Computed values

DFT-LDA gives Ag substituting for Co in Co$_{2}$AlSi$_{2}$ [P-3m1, No. 164] (sublattice concentration 1/12) an average DOS within approximately ±0.4 eV of the Fermi level of 0.277 states/eV per atom.
r²SCAN+SOC gives Hf substituting for V in Nb2V3Al [R-3m] (1 in 12) an average DOS within approximately ±0.4 eV of the Fermi level of 0.988 states/eV per atom.
r²SCAN gives Ti$_{6}$VRh$_{5}$ [Cmmm, No. 65] an average DOS within approximately ±0.4 eV of the Fermi level of 0.850 states/eV per atom.
TM gives C substituting for P (3-fold site) in WNiP [P31m] (1 in 9) an average DOS within approximately ±0.4 eV of the Fermi level of 0.550 states/eV per atom.
optB88-vdW predicts that HfCu2 [P6/mmm] has an average DOS within approximately ±0.4 eV of the Fermi level of 0.543 states/eV per atom.
GGA-PBEsol predicts that CsRbNp2Cu2S6 [Amm2] has an average DOS within approximately ±0.4 eV of the Fermi level of 1.000 states/eV per atom, a spin polarization P close to the Fermi level of 99.99 %, a maximum local spin moment of 2.922 Bohr magnetons and a ΔH$_{mix}$ relative to CsNpCuS$_{3}$ (Cmcm) and RbNpCuS$_{3}$ (Cmcm) of 1.945 meV per atom.
HSE predicts that V substituting for Ti (site 1 of 3) in Ti5Mo2C7 [R-3m] (20% V) has an average DOS within approximately ±0.4 eV of the Fermi level of 0.207 states/eV per atom.
HISS predicts that Pt$_{3}$Ni$_{5}$ [C2/m, No. 12] has an average DOS within approximately ±0.4 eV of the Fermi level of 0.321 states/eV per atom, a spin polarization P close to the Fermi level of -23.53 % and a maximum local spin moment of 1.232 Bohr magnetons.
r²SCAN predicts that Rh substituting for Nb in Nb$_{3}$S$_{4}$ [P6$_{3}$/m, No. 176] (sublattice concentration 1/12) has an average DOS within approximately ±0.4 eV of the Fermi level of 0.409 states/eV per atom.
OFR2 gives Ag$_{6}$InAl [P4/mmm, No. 123] an average DOS within approximately ±0.4 eV of the Fermi level of 0.309 states/eV per atom.
DFT-LDA gives Cr substituting for Nb (site 2 of 2) in α-Nb$_{2}$C [Pnma, No. 62] (sublattice concentration 1/16) an average DOS within approximately ±0.4 eV of the Fermi level of 0.489 states/eV per atom.
vdW-DF-C09 gives Na substituting for Ca in Ca$_{2}$CuO$_{3}$ [Immm, No. 71] (sublattice concentration 1/10) an average DOS within approximately ±0.4 eV of the Fermi level of 0.099 states/eV per atom.
optB86b-vdW predicts that Ni$_{2}$AgAl$_{3}$ [P3m1, No. 156] has an average DOS within approximately ±0.4 eV of the Fermi level of 0.492 states/eV per atom.
r²SCAN+D3(BJ)-ATM gives W$_{2}$Al$_{5}$ [P4/mbm, No. 127] an average DOS within approximately ±0.4 eV of the Fermi level of 0.410 states/eV per atom.
DFT-LDA gives a neutral Nb vacancy in NbWSi3C5 [P3m1] (40-atom cell) an average DOS within approximately ±0.4 eV of the Fermi level of 0.260 states/eV per atom.
r²SCAN+SOC gives Sb substituting for Si in Sc$_{2}$Rh$_{5}$B$_{2}$Si [P4/mbm, No. 127] (sublattice concentration 1/4) an average DOS within approximately ±0.4 eV of the Fermi level of 0.250 states/eV per atom.
r²SCAN predicts that Nb$_{2}$MoCrN$_{4}$ [C2/m, No. 12] has an average DOS within approximately ±0.4 eV of the Fermi level of 0.191 states/eV per atom and a maximum local spin moment of 2.402 Bohr magnetons.
GGA-PBEsol predicts that Ni substituting for Zn (9-fold site) in Y$_{2}$PtZn$_{5}$ [P2$_{1}$/m, No. 11] (sublattice concentration 1/20) has an average DOS within approximately ±0.4 eV of the Fermi level of 0.507 states/eV per atom.
GGA-PBEsol gives In4Ga4SeSTe6 [Pm] an average DOS within approximately ±0.4 eV of the Fermi level of 0.394 states/eV per atom and a ΔH$_{mix}$ relative to In$_{2}$Ga$_{2}$SeTe$_{3}$ (R3m) and In$_{2}$Ga$_{2}$STe$_{3}$ (R3m) of 0.428 meV per atom.
HSEsol predicts that Ni substituting for Pd (site 2 of 3) in Y$_{2}$Pd$_{4}$CuGa$_{3}$ [C222, No. 21] (sublattice concentration 1/12) has an average DOS within approximately ±0.4 eV of the Fermi level of 0.397 states/eV per atom.
DFT-LDA predicts that PuGa6 [P4/nbm] (remark: not the ground state) has an average DOS within approximately ±0.4 eV of the Fermi level of 1.178 states/eV per atom, a spin polarization P close to the Fermi level of 74.97 % and a maximum local spin moment of 4.961 Bohr magnetons.
DFT-LDA predicts that Ag substituting for Cu in Co$_{4}$Cu [P-6m2, No. 187] (dopant: Ag, 25%) has an average DOS within approximately ±0.4 eV of the Fermi level of 1.096 states/eV per atom, a spin polarization P close to the Fermi level of -31.40 %, a net spin magnetic moment per cell of 23.64 Bohr magnetons and a maximum local spin moment of 1.557 Bohr magnetons.
rev-vdW-DF2 predicts that a neutral As vacancy (site 1 of 2) in Sc6SbAs3S2 [P-1] (36-atom cell) has an average DOS within approximately ±0.4 eV of the Fermi level of 0.405 states/eV per atom.
r²SCAN predicts that neutral antisite Se on the W sublattice (next to 4 S and 2 Se) in NbW$_{3}$S$_{2}$Se$_{6}$ [Imm2, No. 44] (24-atom supercell) has an average DOS within approximately ±0.4 eV of the Fermi level of 0.202 states/eV per atom.
GGA-PBEsol predicts that Ir$_{10}$NiPd [I4/mmm, No. 139] has an average DOS within approximately ±0.4 eV of the Fermi level of 1.095 states/eV per atom and a ΔH$_{mix}$ relative to Ir$_{5}$Ni (P4/mmm) and Ir$_{5}$Pd (P4/mmm) of 10.54 meV per atom.
HSE12s gives SrHgPb [Cmc2$_{1}$, No. 36] an average DOS within approximately ±0.4 eV of the Fermi level of 0.184 states/eV per atom.
OFR2 predicts that Zr substituting for Sc (14-fold site) in Sc$_{4}$RuInGa$_{2}$ [R-3m, No. 166] (sublattice concentration 1/16) has an average DOS within approximately ±0.4 eV of the Fermi level of 0.473 states/eV per atom.
r²SCAN gives IrNi$_{14}$Ga [Amm2, No. 38] an average DOS within approximately ±0.4 eV of the Fermi level of 1.096 states/eV per atom, a spin polarization P close to the Fermi level of -64.49 % and a maximum local spin moment of 0.794 Bohr magnetons.
DFT-LDA predicts that Zn substituting for Ga (next to 1 Fe and 10 Ga) in MnFeGa$_{12}$ [Amm2, No. 38] (sublattice concentration 1/24) (remark: doubtful: the cells may differ in a second way, such as a distortion that only some of them made, so their differences needn't come from the stated change) has an average DOS within approximately ±0.4 eV of the Fermi level of 0.360 states/eV per atom.
GGA-PBEsol gives a neutral missing Pd atom (site 2 of 3) in CaPd$_{6}$Cu$_{6}$ [C2/m, No. 12] (26-atom supercell) an average DOS within approximately ±0.4 eV of the Fermi level of 0.387 states/eV per atom.
GGA-PBEsol predicts that neutral antisite Ge on the Se sublattice in Cu$_{2}$GeSeTe$_{2}$ [Cmc2$_{1}$, No. 36] (36-atom supercell) (remark: doubtful: it relaxed to a cell whose proportions differ from the given one's by over 8%) has an average DOS within approximately ±0.4 eV of the Fermi level of 0.322 states/eV per atom.
r²SCAN predicts that Mg substituting for Ni in PdNiGe [P4/nmm, No. 129] (sublattice concentration 1/8) has an average DOS within approximately ±0.4 eV of the Fermi level of 0.369 states/eV per atom.